First-principles data

Q: What does r2SCAN give for barium nickel rhodium germanide (BaNiRhGe₂) (I4̄m2)?
A: The minimum Ni–Ge interatomic distance is 2.39 angstrom, the minimum Rh–Ge interatomic distance is 2.39 angstrom and the minimum Ba–Ge interatomic distance is 3.44 angstrom.

Q: What does r2SCAN give for Y₆Ru₂Ag intermetallic (Immm)?
A: The NN Ru–Ru separation is 2.52 angstrom, the minimum Y–Ru interatomic distance is 2.72 angstrom, the minimum Ru–Ag interatomic distance is 3.08 angstrom and the minimum Y–Ag interatomic distance is 3.11 angstrom.

Q: What does r2SCAN give for Y8Pt (P-62m)?
A: The minimum Y–Pt interatomic distance is 2.90 angstrom and the NN Y–Y separation is 3.40 angstrom.

Q: What does r2SCAN give for Ba2Ca5 (R-3m)?
A: The NN Ca–Ca separation is 3.88 angstrom and the minimum Ba–Ca interatomic distance is 3.91 angstrom.

Q: What does r2SCAN give for CsRbK2Sb2O5 (Cm)?
A: The minimum Sb–O interatomic distance is 1.91 angstrom, the minimum K–O interatomic distance is 2.63 angstrom, the minimum Rb–O interatomic distance is 2.91 angstrom and the minimum Cs–O interatomic distance is 3.05 angstrom.

Q: What does r2SCAN give for potassium barium lanthanum fluoride (KBaLaF₆) (P6̄)?
A: The minimum La–F interatomic distance is 2.47 angstrom, the minimum K–F interatomic distance is 2.55 angstrom and the minimum Ba–F interatomic distance is 2.64 angstrom.

Task: estimate the r2SCAN+rVV10 result for Dy(IO₃)₃·2H₂O (P1̄).
Answer: minimum H–O interatomic distance 0.97 angstrom, minimum I–O interatomic distance 1.80 angstrom and minimum Dy–O interatomic distance 2.33 angstrom

Task: estimate the r2SCAN result for Cu₃TeS₄ (Pmn2₁).
Answer: minimum Cu–S interatomic distance 2.24 angstrom and minimum Te–S interatomic distance 2.53 angstrom

Q: What does r2SCAN+U give for copper platinum oxide (Cu₂PtO₄) (C2/m)?
A: The minimum Cu–O interatomic distance is 1.87 angstrom and the minimum Pt–O interatomic distance is 2.01 angstrom.

Task: estimate the r2SCAN result for radium strontium fluoride (Ra₂SrF₆) (Immm).
Answer: minimum Sr–F interatomic distance 2.53 angstrom and minimum Ra–F interatomic distance 2.73 angstrom

Q: What does r2SCAN give for potassium molybdenum sulfide (K₂Mo₉S₁₁) (R3̄c)?
A: The minimum Mo–S interatomic distance is 2.39 angstrom and the minimum K–S interatomic distance is 2.99 angstrom.

Task: estimate the r2SCAN result for palladium tin arsenide (Pd₆SnAs) (P4/mmm).
Answer: minimum Pd–As interatomic distance 2.77 angstrom, NN Pd–Pd separation 2.77 angstrom and minimum Pd–Sn interatomic distance 2.81 angstrom

Task: estimate the r2SCAN result for IrRb₂Te₃O₁₂ (C2/m).
Answer: minimum Te–O interatomic distance 1.89 angstrom, minimum Ir–O interatomic distance 1.96 angstrom and minimum Rb–O interatomic distance 2.99 angstrom

Task: estimate the r2SCAN result for Y₂Re₃Al intermetallic (P6₃/mmc).
Answer: NN Re–Re separation 2.61 angstrom, minimum Re–Al interatomic distance 2.76 angstrom and minimum Y–Re interatomic distance 3.14 angstrom

Task: estimate the r2SCAN result for copper scandium sulfide (CuSc₆S₄) (Cmcm).
Answer: minimum Sc–S interatomic distance 2.55 angstrom and minimum Cu–Sc interatomic distance 2.70 angstrom

Q: What does r2SCAN give for lithium barium uranium sulfide (Li₂Ba₂US₅) (C2/m)?
A: The minimum Li–S interatomic distance is 2.34 angstrom, the minimum U–S interatomic distance is 2.65 angstrom and the minimum Ba–S interatomic distance is 3.11 angstrom.

Task: estimate the r2SCAN result for Li2EuGeSe4 (I-42m).
Answer: minimum Ge–Se interatomic distance 2.36 angstrom, minimum Li–Se interatomic distance 2.57 angstrom and minimum Eu–Se interatomic distance 3.23 angstrom

Task: estimate the r2SCAN result for CaYGa₆ intermetallic (Pmm2).
Answer: NN Ga–Ga separation 2.72 angstrom, minimum Y–Ga interatomic distance 3.05 angstrom and minimum Ca–Ga interatomic distance 3.07 angstrom

Task: estimate the r2SCAN result for Sc4HfAg3 (P4/mmm).
Answer: minimum Sc–Ag interatomic distance 2.95 angstrom and minimum Sc–Hf interatomic distance 3.18 angstrom

Task: estimate the r2SCAN result for GdYAg2O4 (P-3m1).
Answer: minimum Ag–O interatomic distance 2.05 angstrom, minimum Y–O interatomic distance 2.29 angstrom and minimum Gd–O interatomic distance 2.31 angstrom

Q: What does r2SCAN+rVV10 give for barium palladium antimonide (BaPdSb) (I4₁md)?
A: The minimum Pd–Sb interatomic distance is 2.67 angstrom and the minimum Ba–Pd interatomic distance is 3.51 angstrom.

Task: estimate the r2SCAN result for Sc₆GeAs₂Se₃ (C2/m).
Answer: minimum Sc–Ge interatomic distance 2.66 angstrom, minimum Sc–As interatomic distance 2.69 angstrom and minimum Sc–Se interatomic distance 2.79 angstrom

Q: What does r2SCAN give for barium lead cadmium fluoride (BaPbCd₂F₈) (I4̄m2)?
A: The minimum Cd–F interatomic distance is 2.38 angstrom, the minimum Pb–F interatomic distance is 2.53 angstrom and the minimum Ba–F interatomic distance is 2.61 angstrom.

Task: estimate the r2SCAN+U result for strontium chromium rhenium oxide (Sr₄CrRe₂O₁₂) (R3̄m).
Answer: minimum Re–O interatomic distance 1.83 angstrom, minimum Cr–O interatomic distance 1.97 angstrom and minimum Sr–O interatomic distance 2.63 angstrom

Task: estimate the r2SCAN result for BaTeO3 (Pnma).
Answer: minimum Te–O interatomic distance 1.84 angstrom and minimum Ba–O interatomic distance 2.65 angstrom

Q: What does r2SCAN give for Sr₂MgAl intermetallic (Fm3̄m)?
A: The minimum Sr–Al interatomic distance is 3.51 angstrom and the minimum Sr–Mg interatomic distance is 3.51 angstrom.

Q: What does r2SCAN+rVV10 give for Pb₂SrO₂Te (P2₁/m)?
A: The minimum Pb–O interatomic distance is 2.19 angstrom, the minimum Sr–O interatomic distance is 2.48 angstrom and the minimum Pb–Te interatomic distance is 3.06 angstrom.

Q: What does r2SCAN give for protactinium vanadium oxide (PaVO₄) (Cmmm)?
A: The minimum V–O interatomic distance is 1.94 angstrom and the minimum Pa–O interatomic distance is 2.11 angstrom.

Q: What does r2SCAN+U give for LiMn₂O₁₀S₂ (P1)?
A: The minimum S–O interatomic distance is 1.46 angstrom, the minimum Mn–O interatomic distance is 1.80 angstrom and the minimum Li–O interatomic distance is 1.94 angstrom.

Task: estimate the r2SCAN+rVV10 result for cesium rubidium cerium iodide (CsRb₂CeI₈) (P2/m).
Answer: minimum Ce–I interatomic distance 3.01 angstrom, NN I–I separation 3.24 angstrom, minimum Rb–I interatomic distance 3.58 angstrom and minimum Cs–I interatomic distance 4.02 angstrom

Task: estimate the r2SCAN result for Fe7PtN2 (Fm-3m).
Answer: minimum Fe–N interatomic distance 1.91 angstrom, NN Fe–Fe separation 2.70 angstrom and minimum Fe–Pt interatomic distance 2.70 angstrom

Task: estimate the r2SCAN result for Ca₃MgPd₂ intermetallic (Immm).
Answer: minimum Ca–Pd interatomic distance 2.89 angstrom and minimum Mg–Pd interatomic distance 2.93 angstrom